Calculated properties

- Zr2CoP [P21/m, monoclinic]: r²SCAN volume 17 Å³ per atom
- Cs2Hg3S4 [C2/c, monoclinic], no spin: r2SCAN+rVV10 E_form -0.7 eV/atom